LDA gives AgZnGaS3 (Cm, monoclinic) ((001) biaxial strain, ε = -2%) a mean electron effective mass of 0.13 electron masses. PBEsol predicts that Pt4Ag3 (R3) has a formation energy of 0.02 eV per atom. r²SCAN predicts that Ba2MgBi2 (Cmc21, orthorhombic) ([010] axis strained uniaxially by -0.8%) has a hole mass (harmonic mean over directions) of 0.261 m_e, an energy relative to the unstrained cell of 0.324 meV/atom and a uniaxial stress, positive in tension of -0.271 GPa. HSE06 gives LaSiNbO6 (P-31c) a formation energy of -3.05 eV per atom.